Simulation summary

PHSF2 (P21/c)
functional: r²SCAN+rVV10
convex hull distance ΔE_hull: 15 meV/atom
cohesive energy: 3.61 eV atom⁻¹
density: 2.15 g/cm3